First-principles data

At the HSE06 hybrid DFT level, a magnesium–beryllium defect pair (Mg(B)–Be(B)) in cubic boron nitride (charge -1, spin 1/2, about Cs symmetry, nucleus: B with 4 N at 1.49 to 1.58 Å, 1.49 Å from the atom with the most spin, mean of 2 alike) shows a ¹¹B nuclear quadrupole coupling eQV_zz/h of -0.37 MHz, an EFG asymmetry (Vxx − Vyy)/Vzz of 0.50, a site spin magnetisation (Voronoi-cell integration) of -0.007 electrons, an atomic s spin population ρs (PAW sphere) of -0.004 electrons and a p-projected spin magnetization within the atom's PAW sphere of -0.013 electrons.